- ordered ZnAl1.5Ga0.5Se4 (space group R-3m, rhombohedral): MACE-MPA-0+D3(BJ) (machine-learned potential) Voigt–Reuss–Hill shear modulus 32.23 GPa, Young's modulus (Voigt–Reuss–Hill average) 85.18 GPa, Γ-point frequency of the computational cell's topmost phonon branch 364.5 cm⁻¹, energy relative to the composition-weighted average of ZnGa2Se4 and ZnAl2Se4 in their Fd-3m forms -1.277 meV atom⁻¹, VRH Poisson's ratio 0.321, polycrystalline longitudinal sound velocity 4.876 km/s
- RuCo2GeSi2 (space group P4mm), (110) surface, 6.1 Å film: HSE06 magnetic moment per atom 0.34 μ_B/atom